Calculated properties

- Mo substituting for Al at the Σ5 (310)[001] symmetric tilt grain boundary in L12 Al3Sc, 1.89 solute atoms/nm²: DFT-r2SCAN minimum Mo–Al separation 2.58 Å, minimum Mo–Sc separation 3.08 Å, increase in normal expansion over the pure, solute-free grain boundary 0.00 Å